crystal	symmetry	theory	result
C15H13N5O2	Pc, no. 7	r²SCAN+rVV10	2p-projected electron count per C site in the occupied bands 2.8; occupied C 2p band centre relative to the VBM -5.34 eV; 1s-projected electron count per H site in the occupied bands 0.7; occupied H 1s band centre relative to the VBM -6.38 eV; 2p-projected electron count per O site in the occupied bands 4.7; occupied O 2p band centre relative to the VBM -4.28 eV
Ba2Pt4AgZn3	P-4m2	DFT (r2SCAN)	5p-projected electron count per Ba site in the occupied bands 6.0; occupied Ba 5p band centre relative to EF -13.08 eV; 5d-projected electron count per Pt site in the occupied bands 9.4; occupied Pt 5d band centre relative to EF -2.66 eV; 4d-projected electron count per Ag site in the occupied bands 9.9; occupied Ag 4d band centre relative to EF -4.54 eV
WTe4Cl	P-1, no. 2	r²SCAN+rVV10	3p-projected electron count per Cl site in the occupied bands 5.5; occupied Cl 3p band centre relative to the VBM -2.84 eV
rock-salt MnN	Fm-3m, no. 225	DFT (r2SCAN)	3d-projected electron count per Mn site in the occupied bands 5.2; occupied Mn 3d band centre relative to EF -3.88 eV; 2p-projected electron count per N site in the occupied bands 4.4; occupied N 2p band centre relative to EF -5.06 eV
Cd7(HPO4)2(PO4)2(SeO3)2	P21/c, no. 14	DFT (r2SCAN)	4p-projected electron count per Se site in the occupied bands 2.1; occupied Se 4p band centre relative to the VBM -4.74 eV; 2p-projected electron count per O site in the occupied bands 5.1; occupied O 2p band centre relative to the VBM -2.90 eV
V3Cr2Ga	P4/mmm, no. 123	DFT (r2SCAN)	3d-projected electron count per V site in the occupied bands 3.9; occupied V 3d band centre relative to EF -1.72 eV; 3d-projected electron count per Cr site in the occupied bands 5.2; occupied Cr 3d band centre relative to EF -1.75 eV; 4s-projected electron count per Ga site in the occupied bands 1.2; occupied Ga 4s band centre relative to EF -7.15 eV
YMnCoGe2	I-4m2, no. 119	DFT (r2SCAN)	4s-projected electron count per Ge site in the occupied bands 1.4; occupied Ge 4s band centre relative to EF -9.50 eV; 4p-projected electron count per Ge site in the occupied bands 3.2; occupied Ge 4p band centre relative to EF -3.52 eV
VPtGa	Cmmm	DFT (r2SCAN)	4p-projected electron count per Ga site in the occupied bands 2.4; occupied Ga 4p band centre relative to EF -4.16 eV
HfZrTiNi2Pd2As4	Pm	DFT (r2SCAN)	3d-projected electron count per Ni site in the occupied bands 8.9; occupied Ni 3d band centre relative to EF -2.26 eV; 4d-projected electron count per Pd site in the occupied bands 9.2; occupied Pd 4d band centre relative to EF -3.75 eV; 4s-projected electron count per As site in the occupied bands 1.6; occupied As 4s band centre relative to EF -12.13 eV
Sr6Bi2Al12O27	R3, no. 146	DFT (r2SCAN)	2p-projected electron count per O site in the occupied bands 5.2; occupied O 2p band centre relative to the VBM -2.37 eV
Rh2S3	R-3c, no. 167	DFT (r2SCAN)	4d-projected electron count per Rh site in the occupied bands 7.8; occupied Rh 4d band centre relative to the VBM -2.93 eV; 3p-projected electron count per S site in the occupied bands 4.4; occupied S 3p band centre relative to the VBM -4.04 eV
Rb4K3O2I3	Immm	r²SCAN+rVV10	4p-projected electron count per Rb site in the occupied bands 6.0; occupied Rb 4p band centre relative to the VBM -11.79 eV; 3p-projected electron count per K site in the occupied bands 6.0; occupied K 3p band centre relative to the VBM -14.32 eV; 2p-projected electron count per O site in the occupied bands 5.4; occupied O 2p band centre relative to the VBM -0.60 eV
(SCl3)(ICl4)	P21/c	r²SCAN+rVV10	3p-projected electron count per S site in the occupied bands 3.2; 5p-projected electron count per I site in the occupied bands 3.9; 3p-projected electron count per Cl site in the occupied bands 5.2; occupied Cl 3p band centre relative to the VBM -2.49 eV
TiAuGa2	P4/mmm, no. 123	DFT (r2SCAN)	3d-projected electron count per Ti site in the occupied bands 3.0; occupied Ti 3d band centre relative to EF -1.72 eV; 5d-projected electron count per Au site in the occupied bands 9.5; occupied Au 5d band centre relative to EF -5.41 eV; 4s-projected electron count per Ga site in the occupied bands 1.2; occupied Ga 4s band centre relative to EF -6.78 eV
La2RhCuAs2O2	P-4m2, no. 115	DFT (r2SCAN)	3d-projected electron count per Cu site in the occupied bands 9.7; occupied Cu 3d band centre relative to EF -3.41 eV; 4s-projected electron count per As site in the occupied bands 1.6; occupied As 4s band centre relative to EF -11.68 eV; 4p-projected electron count per As site in the occupied bands 3.7; occupied As 4p band centre relative to EF -3.67 eV
BaCu2As4	Fddd, no. 70	DFT (r2SCAN)	4p-projected electron count per As site in the occupied bands 3.8; occupied As 4p band centre relative to EF -3.66 eV